At the r²SCAN level, the (110) surface of TiNb2As [I-4] (14.4 Å film) shows an average nearest-neighbor distance of 2.610 angstrom, a slab thickness d between the centres of the outermost atoms of 12.57 angstrom and a shortest interatomic distance of 2.552 angstrom.

According to LAK, AuInTe2 [I-42m, tetragonal] has a theoretical bandgap of 1.5 eV.

At the PBEsol+DMFT level, lanthanum cobalt manganite(010) [P2_1/c, monoclinic] (thickness t = 10.8 Å) shows a largest lasting magnetic moment of any d shell in the paramagnetic regime of 2.958 μ_B and a largest equal-time local magnetic moment of any d shell of 3.150 μ_B.

According to r²SCAN, a neutral Pt vacancy (site 3 of 4) in HfPt9Sn2 [P4/mmm] (24-atom cell) has an average outward movement of the atoms coordinating the defect site of -0.023 angstrom and a largest displacement of a host atom of 0.057 angstrom.

According to HSE, La2Zn2CdGa2 [C2/m, monoclinic] has an E_form of -0.5 eV atom⁻¹.

According to r²SCAN, Pb3S2Br2(001) [C2/m, monoclinic] (thickness t = 7.6 Å) has an ionization energy of 5.8 eV.

At the HSE level, Ba3NF3 [P2_1/m, monoclinic] shows a theoretical bandgap of 2.3 eV.

At the BEEF-vdW level, substitutional Cd on the Zn site in SrCa2Zn2 [P4/mbm, tetragonal] (1/12 substitution) (remark: doubtful: it includes the strain energy of another functional's geometry) shows a substitution energy of -0.1 eV.

At the GFN1-xTB (tight binding) level, substitutional P on the Si site (site 2 of 5) in Ge6Si5C [Pm, monoclinic] (1/10 substitution) shows a DOS near E_F (about ±0.4 eV) of 0.170 states/eV per atom.

At the GGA-PBEsol level, ordered NbAs0.125P0.875 [Cmm2, orthorhombic] shows a DOS near E_F (about ±0.4 eV) of 0.265 states/eV per atom.

At the HSE level, Sr2CuOsO6 [I4/m] shows a maximum spin magnetic moment on a single atom of 1.074 μ_B.

According to GGA-PBEsol, Pd5Au4Ag2 [P-1, triclinic] has a bulk elastic modulus of 177 GPa.

At the SevenNet-l3i5 (machine-learned potential) level, SrBaCdPbTe4 [P-1, triclinic] shows a cell volume per atom of 37 A^3/atom.

According to BLYP, substitutional Zn on the Al site (next to 2 P and 2 Sb) in ordered Ga0.75Al0.25P0.875Sb0.125 [P1, triclinic] (1/4 substitution) (remark: doubtful) has a theoretical largest energy gap near the Fermi level of 0.478 eV.

At the SCAN+rVV10 level, a neutral missing Ga atom (site 1 of 3) in ordered Sc0.25In0.375Ga0.375N [Cm, monoclinic] (relative to the pure elements, supercell of 32 atoms) (remark: doubtful: it includes the strain energy of another functional's geometry) shows a defect formation enthalpy ΔH_f of 6.7 eV.

At the r²SCAN level, BaScCuSe3 [Cmcm] shows an E_form of -1.7 eV atom⁻¹.

According to r²SCAN, In6Al2N4AsP3 [Cm, monoclinic] has a cell volume per atom of 21 A^3/atom.

According to B3LYP, MgPb3Sn2S6 [P3m1, trigonal] has a theoretical largest energy gap near the Fermi level of 0.841 eV and a theoretical electronic gap between occupied and empty levels of 0.841 eV.

According to r2SCAN+SOC, BaAu2Sn(11-20) [R-3m, rhombohedral] (thickness t = 11.9 Å) (remark: doubtful: it includes the strain energy of another functional's geometry) has a specific surface energy of 0.6 J/m^2.

According to r²SCAN, BaZnIn4 [Cmcm] has a cell volume per atom of 27 A^3/atom.

According to GGA-PBEsol, a neutral Cu-on-Fe antisite in FeCuO3 [R-3] (40-atom cell, from the pure elements) (remark: not the ground state) has a defect formation enthalpy ΔH_f of 2.7 eV.

At the r2SCAN+SOC level, substitutional Sn on the Al site (site 1 of 2) in Al4Hf2ZrC6 [R-3m, rhombohedral] (1/16 substitution) (remark: doubtful: it includes the strain energy of another functional's geometry) shows a substitution energy of 2.2 eV.

According to HSE, BiAlO3 [Pcca, orthorhombic] has a cell volume per atom of 13 A^3/atom.

According to GAM, the (11-20) surface of Hg3ZnSe2Te2 [R3m] (8.8 Å film) has an ionization energy of 5.1 eV.

According to r²SCAN, substitutional Bi on the Pt site in half-Heusler TiPtGe [F-43m, cubic] (25% Bi doping) has a cell length a of 6.193 angstrom, a doped-site bond distance d_avg, averaged over the 8 nearest neighbours of 2.942 angstrom and a volume change per atom of 12.94 %.

According to MS-B86bl, CaNiAgGe [P4/nmm, tetragonal] has a DOS near E_F (about ±0.2 eV) of 0.619 states/eV per atom.

According to r2SCAN+rVV10, pyrite-type ruthenium(IV) oxide has a DOS near E_F (about ±0.4 eV) of 0.513 states/eV per atom.

At the CAM-B3LYP level, ordered Ba0.5Sr0.5CaCuN [Amm2, orthorhombic] shows a cell volume per atom of 23 A^3/atom.

At the AM05 level, substitutional Na on the Ag site in silver nitrate [P2_12_12, orthorhombic] (1/8 substitution) (remark: doubtful: it includes the strain energy of another functional's geometry) shows a substitution energy of -3.5 eV.

According to optB88-vdW, a (001) film of BaAuGa2 (about 14 Å thick (on the ordered crystal's own axes)) has a DOS near E_F (about ±0.2 eV) of 0.559 states/eV per atom.

According to HSE, the (010) surface of Ag2TeS2Se [Cmc21] (8.4 Å film) has an average nearest-neighbor distance of 2.438 angstrom, a slab thickness d between the centres of the outermost atoms of 6.574 angstrom and a shortest interatomic distance of 2.355 angstrom.

According to AM05, Zr2TiNi(110) [P4mm, tetragonal] (thickness t = 8.7 Å) has a work function Φ of 2.9 eV.